Simulation summary

amorphous mixed oxide of indium, gallium and zinc in the atomic proportions 2:1:3, O atom (neighbours Zn at 2.01 Å (which has 4 O), Zn at 2.04 Å (5 O), In at 2.12 Å (5 O), In at 2.15 Å (5 O); 2.12 Å from the defect) at an O vacancy (charge +2; the missing O was bonded to 1 In, 1 Ga and 2 Zn; nearest metals Zn at 1.8 Å, In at 2.1 Å, Zn at 2.5 Å, Ga at 2.7 Å and Zn at 3.1 Å) / LAK with a full core hole on r2SCAN geometries (remark: such values missed their lab check; a learned potential made the glass; includes a lasting rearrangement of the glass) / oxygen K-edge absorption threshold shift ΔE relative to the same atom in the absence of the defect 0.13 eV / ΔE_centroid (O K-edge XAS, relative to the same atom without the defect) 0.57 eV
hydroxylated α-Al2O3(0001) surface with 15.3 bridging OH groups per nm², O atom (in C4H10AlO; bonded to C and Al; accepting an H bond from O) of the adsorbed product of the step O-AlEt2* + H2O2 → O-AlEt(OEt)* + H2O (earlier: AlEt3 monomer binds at O-H and loses Et as C2H6), adsorbed at an areal density of 0.73/nm² / r2SCAN ΔSCF on r2SCAN+rVV10 geometries (remark: its lab check passed, but had no case like this; the product may have lower forms) / O 1s BE (vs. E_vac of the adsorbate-free surface, one-point calibration to experiment) 535.22 eV / ΔEB(O 1s) relative to the substrate line 0.98 eV / O 1s core-level shift excluding final-state screening, relative to the same line of the substrate 0.41 eV / O 1s final-state shift vs. the substrate line 0.57 eV
rhombohedral TiBaO3, point defect Cd_Ti / HSE06 / nearest-neighbour distance dNN of Cd (neighbour: O), charge 0 2.19 Å / off-center displacement of Cd (charge state 0) 0.17 Å / nearest-neighbour distance dNN of Cd (neighbour: O), charge -2 2.21 Å / off-center displacement of Cd (charge state -2) 0.13 Å
Br-terminated Si(100)-(2×1) (one Br per dimer atom), etch step (*Si)2(*SiBr)SiBr + F2(g) → (*Si)2SiBrF + *SiBrF (F2 breaking the Si-Si dimer bond), periodic slab with a lateral area of 1.18 nm² / r2SCAN+rVV10 (remark: its k-points omit Γ, so the gap may be too wide) / calculated pre-reaction bandgap of the thin slab with surface states 1.48 eV / calculated thin-slab band gap including surface states after the reaction step and removal of any gaseous product 1.59 eV